{"formula": "Cu2SnTe3", "sg": "Imm2, No. 44", "xc": "PBEsol", "minimum optical phonon frequency ω_min at the Γ point (imaginary modes negative) [cm^-1]": 45.49}
{"formula": "CoPt7Ge2", "sg": "Cm, No. 8", "xc": "PBEsol", "minimum optical phonon frequency ω_min at the Γ point (imaginary modes negative) [cm^-1]": 43.85}
{"formula": "Ca2HfS4", "sg": "I4/mmm, No. 139", "xc": "LDA", "minimum optical phonon frequency ω_min at the Γ point (imaginary modes negative) [cm^-1]": -109.3}
{"formula": "wurtz-kesterite Ag2ZnSiS4", "xc": "MACE-MPA-0 (machine-learned potential)", "minimum optical phonon frequency ω_min at the Γ point (imaginary modes negative) [cm^-1]": 28.67}
{"formula": "CdLaYAl", "sg": "F-43m, No. 216", "xc": "MACE-MPA-0 (machine-learned potential)", "minimum optical phonon frequency ω_min at the Γ point (imaginary modes negative) [cm^-1]": 83.51}
{"formula": "WRu3", "sg": "Pmm2", "xc": "PBEsol", "minimum optical phonon frequency ω_min at the Γ point (imaginary modes negative) [cm^-1]": 118.5, "electron-phonon coupling constant λ": 0.629, "electronic mean free path at room temperature [nm]": 5.137}
{"formula": "InGa2Al3Sb6", "sg": "P3m1, No. 156", "case": "+2% biaxial (11-20) strain at constant perpendicular cell length", "xc": "PBEsol", "minimum optical phonon frequency ω_min at the Γ point (imaginary modes negative) [cm^-1]": 27.42}
{"formula": "SnBr2I2", "sg": "C2/c", "case": "at 3 GPa", "xc": "LDA", "minimum optical phonon frequency ω_min at the Γ point (imaginary modes negative) [cm^-1]": 30.18}